Simulation summary

Compound  Symmetry  Functional  Remark  K/μ  Speed of longitudinal sound waves [km s⁻¹]  Shear wave velocity [km s⁻¹]  Debye sound velocity v_D [km s⁻¹]  θ_D [K]  Minimum phonon thermal conductivity [W/(m K)]
Ga4As3N  P-43m  DFT (r2SCAN)  metallic, and in good metals electrons carry most of the heat  1.68  5.34  3.08  3.42  379  0.89
BaSrF4  I41/amd  DFT (r2SCAN)  -  2.27  4.78  2.52  2.82  320  0.80
Rb2In2B2P4O16(OH)2  No. 2  DFT (r2SCAN)  -  1.96  5.34  2.94  3.28  421  1.2
C11H13N3O9Zn  No. 2  r2SCAN+rVV10  -  2.37  4.29  2.23  2.50  352  1.1
Sc2MnZnC  No. 123  DFT (r2SCAN)  metallic, and in good metals electrons carry most of the heat  1.27  6.84  4.24  4.67  553  1.3
sodium rhodanide  No. 62  DFT (r2SCAN)  -  2.18  3.94  2.10  2.35  263  0.64
SrSiP2  No. 122  DFT (r2SCAN)  -  2.04  5.57  3.03  3.38  354  0.80
YPd7Sb2  No. 139  DFT (r2SCAN)  metallic, and in good metals electrons carry most of the heat  3.92  4.25  1.85  2.09  236  0.63
tetragonal molybdenum nickel boride  -  DFT (r2SCAN)  metallic, and in good metals electrons carry most of the heat  1.92  7.76  4.31  4.80  657  1.9
Mg7Au2  No. 164  DFT (r2SCAN)  metallic, and in good metals electrons carry most of the heat  2.81  4.00  1.97  2.21  243  0.60
Sr5Zn2Sn  No. 140  DFT (r2SCAN)  metallic, and in good metals electrons carry most of the heat  2.03  3.27  1.78  1.99  179  0.35
Cs2NaSmCl6  No. 225  r2SCAN+rVV10  -  1.78  3.47  1.96  2.18  207  0.42
LaY2Sn7  No. 65  DFT (r2SCAN)  metallic, and in good metals electrons carry most of the heat  1.75  3.90  2.22  2.47  245  0.52
Sc5HfRu6  No. 71  DFT (r2SCAN)  metallic, and in good metals electrons carry most of the heat  2.44  5.39  2.77  3.11  364  0.94
CaIn5  No. 65  DFT (r2SCAN)  metallic, and in good metals electrons carry most of the heat  3.54  2.97  1.35  1.52  152  0.36
YSc2MgCu4  No. 166  DFT (r2SCAN)  metallic, and in good metals electrons carry most of the heat  2.19  4.81  2.56  2.86  328  0.82